DFT results

Hf2Ta2Al3 (No. 191), (10-12)-oriented surface by r2SCAN meta-GGA => surface energy 2.36 J m⁻²
MgHgZn2S4 (I-4) by r2SCAN meta-GGA => ρ 4.61 g/cc, ΔE vs. competing phases 24 meV/atom, crystal binding energy relative to isolated atoms 3.06 eV/atom